Calculated properties

Compound, System, Functional, Remark, Quadrupole coupling C_Q of ¹⁷O [MHz]
amorphous ternary oxide containing indium and zinc in a mole ratio of 1 to 5, "O atom (bonded to 2 In and 2 Zn; 3.04 Å from the defect) at interstitial H (charge -1; as H on metal; nearest metals In at 1.8 Å, Zn at 1.8 Å, Zn at 2.8 Å, Zn at 2.9 Å and Zn at 3.0 Å)", HSE06 on r2SCAN geometries, such values missed their lab check; a learned potential made the glass; usually not the lowest form at this charge, 1.93